crystal, symmetry, system, functional, remark, surface energy [J/m2]
intermetallic Ca5Mg4Al, #123, "(110) surface, thickness t = 8.2 Å", PBEsol, -, 0.7
TiSi3C4, #8, "(010) surface, thickness t = 6.3 Å", r2SCAN+D3(BJ)-ATM, -, 2.4
ytterbium palladium silicide (YbPd2Si), #62, "(010) surface, thickness t = 10.3 Å", r2SCAN, -, 1.5
cadmium fluoride (CdF2), #136, "(110) surface, thickness t = 7.2 Å", r2SCAN+SOC, -, 0.5
hafnium platinum silicide (HfPt2Si2), #139, "(100) surface, thickness t = 5.9 Å", PBEsol, -, 1.7
Ga3B2NP4, R3m, "(11-20) surface, 3.4 Å film", HISS+SOC, doubtful: it includes the strain energy of another functional's geometry, 0.6
nickel silicide (Ni3Si4), #12, "(001) surface, thickness t = 4.5 Å", r2SCAN, -, 1.7
vanadium molybdenum carbide (VMoC), #156, "(11-20) surface, thickness t = 7.4 Å", r2SCAN+SOC, doubtful: it includes the strain energy of another functional's geometry, 3.5